InCl (space group Cmcm) by r2SCAN+rVV10 → calculated Eg^dir 1.256 eV
Mn2Co (space group Fmmm) by LDA (VWN) → density of electronic states g(E) within roughly 0.2 eV on either side of the Fermi level 2.041 states/eV per atom, mean Fermi velocity ⟨vF⟩ 2.121 10⁵ m/s, spin polarization near EF 5.99 %, largest on-site spin moment 1.441 μB
TaNb2CN2 (space group P3m1), +1.5% biaxial strain in the (0001) plane by PBEsol → ε⊥ (normal to the (0001) plane) -0.471 %
Ge2HfTiO6 (space group P4/mmm) by WC → calculated energy gap 1.21 eV
Sb2Se2Te, freestanding sheet, -1.5% biaxial strain in its plane by LDA (remark: without LO-TO splitting) → ω_max(Γ) 208 cm⁻¹
CdZnO2 (space group P3m1), +2.4% biaxial strain in the (0001) plane, other dimensions held by PBE → energy relative to the unstrained structure 10.66 meV per atom, average in-plane stress (tensile positive) 4.793 GPa
La3Fe2AlO9 (space group Cmmm) by PBEsol → heat of formation -2.79 eV per atom
Pt3CoGeSi3 (space group Pm), -0.5% biaxial strain in the (001) plane by PET-OMat-S (machine-learned potential) → atomic volume 14.7 Å³ per atom